V3CrRh20 in Fmm2 / hybrid DFT (HSE06) / density of states within about 0.4 eV of the Fermi level 0.824 states/eV per atom / energy of mixing from CrRh5 and VRh5 in the P-62m structure -3.615 meV/atom
intermetallic LaCoAl(010) surface in C2/m, 6.6 Å thin film / WC (remark: doubtful: it includes the strain energy of another functional's geometry) / surface energy 1.52 J/m2